First-principles data

BaAlF5 (space group Pnma), element: Al; DFT-r2SCAN; electric field gradient Vzz at the Al site: 2.49 10²¹ V/m²; ηQ(Al): 0.20; NQCC of ²⁷Al: 8.83 MHz; highest ²⁷Al NQR frequency: 2.63 MHz